Computed values

Compound	Case	Method	Remark	Result
NO adlayer on the Ru(0001) surface	1.02 nm² cell	optB88-vdW//rev-vdW-DF2	lies above a mixture of thinner and denser layers in rev-vdW-DF2	mean adsorption energy per adsorbate (negative if bound) (5.9 per nm²) -2.61 eV
an adlayer of CO on Mo(111)	1.2 nm² cell	RPBE//rev-vdW-DF2	the surface itself rearranges	mean adsorption energy per adsorbate (negative if bound) (19.1 per nm²) -0.31 eV
PF$_{3}$ overlayer on CoSi$_{2}$(110) with both Co and Si exposed	1.21 nm² cell	RPBE//rev-vdW-DF2	not checked against measurements	mean adsorption energy per adsorbate (negative if bound) (5.8 per nm²) -0.20 eV
adlayer of dmbd on Al-terminated RuAl(100)	1.61 nm² cell, dmbd: 2,3-dimethylbutadiene	r2SCAN+rVV10//rev-vdW-DF2	not checked against measurements	mean adsorption energy per adsorbate (negative if bound) (0.6 per nm²) -1.95 eV; mean adsorption energy per adsorbate (negative if bound) (1.2 per nm²) -1.99 eV; mean adsorption energy per adsorbate (negative if bound) (1.9 per nm²) -1.92 eV; mean adsorption energy per adsorbate (negative if bound) (2.5 per nm²) -1.82 eV
adsorbed 1,5-COD layer on Rh(111)	1.57 nm² cell, cod: 1,5-cyclooctadiene	optB88-vdW//rev-vdW-DF2	not checked against measurements; a forced packing, past saturation	mean adsorption energy per adsorbate (negative if bound) (3.8 per nm²) -1.25 eV; mean adsorption energy per adsorbate (negative if bound) (4.5 per nm²) -0.22 eV
molecularly adsorbed 1,3-cyclohexadiene on Ir (211)	1.09 nm² cell, chd: 1,3-cyclohexadiene	r2SCAN+rVV10//rev-vdW-DF2	not checked against measurements	mean adsorption energy per adsorbate (negative if bound) (0.9 per nm²) -3.89 eV; mean adsorption energy per adsorbate (negative if bound) (1.8 per nm²) -3.79 eV; mean adsorption energy per adsorbate (negative if bound) (2.7 per nm²) -3.28 eV
C$_{6}$H$_{6}$-covered Mo/Si-terminated tetragonal MoSi$_{2}$(110)	1.61 nm² cell	optB88-vdW//rev-vdW-DF2	not checked against measurements	mean adsorption energy per adsorbate (negative if bound) (0.6 per nm²) -0.82 eV; mean adsorption energy per adsorbate (negative if bound) (1.2 per nm²) -0.82 eV; mean adsorption energy per adsorbate (negative if bound) (1.9 per nm²) -0.82 eV; mean adsorption energy per adsorbate (negative if bound) (2.5 per nm²) -0.78 eV; mean adsorption energy per adsorbate (negative if bound) (3.1 per nm²) -0.77 eV; mean adsorption energy per adsorbate (negative if bound) (3.7 per nm²) -0.73 eV